[HSE06] Sc4SbTe3 (space group C2/m), Se substituting for Te (site 1 of 2), 1 in 18: DOS within ~0.4 eV of E_F = 0.491 states/eV per atom